Calculated properties

Mo6ZnGa5C3 (space group Cmc21), (001) surface plane, slab: large
functional: RPBE
RPBE adsorption energy of F: -1.18 eV

Zr13Nb6C18O2 (space group R-3m), (0001) surface plane, slab: large
functional: RPBE
RPBE adsorption energy of F: 1.10 eV

LaPb7 (space group Fm-3m), (111) surface plane, slab: large
functional: RPBE
RPBE adsorption energy of F: -1.75 eV

Ni3Cu (space group Pm-3m), (111) surface plane, slab: large
functional: RPBE
RPBE adsorption energy of F: 0.03 eV

Ru3Si (space group P4/mmm), (102) surface plane, slab: large
functional: RPBE
RPBE adsorption energy of F: -0.52 eV

Ir2Pt (space group P-3m1), (0001) surface plane, slab: large
functional: RPBE
RPBE adsorption energy of F: 0.94 eV